We ran BEEF-vdW on β-tridymite SiO2 (P63/mmc) (remark: doubtful) and found that its hole eff. mass (directional harmonic avg.) is 1.536 m0.

When IrBa<sub>2</sub>O<sub>4</sub> (I4/mmm, no. 139) is calculated with PBEsol, the volume per atom is 14.9 Å³ per atom.

We ran r2SCAN on the (110) surface of IrGe2 (Fm-3m) (4.2 Å film) and found that its average distance from each atom to its closest neighbor is 2.466 Å, its slab thickness between the outermost nuclei is 1.985 Å and its smallest interatomic separation is 2.466 Å.

When neutral interstitial H (H<sub>i</sub>) in CrTi<sub>5</sub>C<sub>2</sub>N<sub>4</sub> (P1, no. 1) (24 atoms per supercell) is calculated with HSE06, the density of states N(E) averaged over approximately E<sub>F</sub> ± 0.4 eV is 0.245 states/eV per atom, the spin polarization near the Fermi level is -13.10 %, the total magnetic moment per cell is 4.549 μB and the maximum local spin moment is 2.270 μB.

We ran MS2 on FeNiRh4S8 (F-43m) (remark: doubtful: it includes the strain energy of another functional's geometry) and found that its mixing enthalpy with respect to Fd-3m FeRh<sub>2</sub>S<sub>4</sub> and Fd-3m NiRh<sub>2</sub>S<sub>4</sub> is -17.36 meV per atom.

We ran N12 on a neutral Ca monovacancy (VCa) in AuMgCa<sub>2</sub> (P4/mmm, no. 123) (32 atoms per supercell, pure elements as reference) (remark: doubtful: it includes the strain energy of another functional's geometry) and found that its defect formation enthalpy ΔH<sub>f</sub> is 1.29 eV.

When a Cs atom occupying a Rb lattice site (Cs<sub>Rb</sub>) in VCu<sub>2</sub>RbS<sub>4</sub> (Ama2, no. 40) (1-in-4 replacement) is calculated with r²SCAN+SOC, the substitution energy E<sub>sub</sub> is -0.15 eV.

We ran HSE06 on the (001) surface of MoNiP (Pnma) (10.4 Å film) and found that its computed VBM–CBM gap is 0.00 eV. Experiment gives bulk MoNiP (Fe2P type, P-62m) a band gap of 0 eV (a metal, no gap).

We ran r2SCAN on Cu<sub>2</sub>FeSr<sub>3</sub>O<sub>9</sub> (P-3, no. 147) and found that its a-axis lattice constant is 5.409 Å and its cell length c is 6.632 Å.

We ran PBEsol on NbSe<sub>2</sub> (P6<sub>3</sub>/mmc, no. 194) and found that its density of states N(E) averaged over approximately E<sub>F</sub> ± 0.4 eV is 0.626 states/eV per atom.

We ran vdW-DF-cx on a P atom occupying a C lattice site (PC) in BaCF (C2/m, no. 12) (1-in-8 replacement) and found that its total magnetic moment per cell is 1 μB and its maximum local spin moment is 0.184 μB.

When Ir2Sn3 (C2/c) is calculated with PBEsol, the density of states N(E) averaged over approximately E<sub>F</sub> ± 0.2 eV is 0.363 states/eV per atom, the G<sub>Hill</sub> is 34.88 GPa, the Hill-averaged Young's modulus is 95.29 GPa, the polycrystalline Poisson's ratio ν (Hill average) is 0.366, the longitudinal sound velocity v<sub>l</sub> (polycrystalline) is 3.785 km/s and the polycrystalline transverse sound velocity is 1.740 km/s.

When Sc2NbVO8 (Amm2) is calculated with HSE06, the absorption edge at α = 10 μm⁻¹ is 5.473 eV, the optical reflectance for 589 nm light is 10.66 %, the index of refraction n for 589 nm light is 1.970, the imaginary refractive index (589 nm) is 0.000, the index of refraction n for 193 nm light is 2.342 and the imaginary refractive index (193 nm) is 0.647.

We ran LDA on Sc5ZrAu4 (P4/mmm) (remark: doubtful: it includes the strain energy of another functional's geometry) and found that its formation energy per atom is -0.65 eV/atom.

When the GaInTe(11-20) surface (P3m1, no. 156) (8.3 Å slab) is calculated with LDA (remark: doubtful: it includes the strain energy of another functional's geometry), the surface energy γ is 0.47 J m-2.

When Cd<sub>3</sub>MgSSe<sub>3</sub> (Cm, no. 8) is calculated with PET-MAD-S 1.6 (machine-learned potential), the volume per atom is 27.2 Å³ per atom.

When a 2D form of Zr<sub>3</sub>S<sub>2</sub>Se<sub>3</sub>Te is calculated with vdW-DF-C09, the conduction band minimum below the vacuum level is 5.13 eV.

We ran HSE06 on the Ga<sub>6</sub>Hf<sub>10</sub>N(11-20) surface (P-31m, no. 162) (7.9 Å slab) and found that its electron work function is 4.49 eV.

We ran PBEsol on the W<sub>2</sub>VGe<sub>3</sub>Si<sub>3</sub>(110) surface (I4mm, no. 107) (4.6 Å slab) and found that its surface energy γ is 2.01 J m-2.

When In<sub>2</sub>Au<sub>2</sub>CuCo (C2/m, no. 12) is calculated with PBEsol+DMFT, the maximum long-time d-shell magnetic moment in the paramagnetic phase is 0.290 μB, the max. instantaneous d moment is 1.449 μB and the effective mass enhancement is 1.364.

We ran HSE06 on a neutral native Ga interstitial (Ga<sub>i</sub>) in Ga<sub>5</sub>PdSc<sub>3</sub> (P31m, no. 157) (27 atoms per supercell, pure elements as reference) (remark: doubtful: it includes the strain energy of another functional's geometry) and found that its defect formation enthalpy ΔH<sub>f</sub> is 3.57 eV.

When RuTa<sub>4</sub> (I4/m, no. 87) is calculated with MGGAC, the density of states N(E) averaged over approximately E<sub>F</sub> ± 0.2 eV is 0.576 states/eV per atom.

When Ga<sub>5</sub>AlCu<sub>4</sub>Sc<sub>2</sub> (Cmmm, no. 65) is calculated with r²SCAN+SOC (remark: doubtful: the cell and its end members may not have kept one structure), the mixing enthalpy with respect to P6/mmm ScCu<sub>2</sub>Al<sub>3</sub> and P6/mmm ScCu<sub>2</sub>Ga<sub>3</sub> is -8.433 meV per atom.

When the (010) surface of Cs2BaCd2O4 (C2/m) (5.9 Å film) is calculated with SCAN+rVV10 (remark: doubtful: it includes the strain energy of another functional's geometry), the surface energy γ is 0.57 J m-2.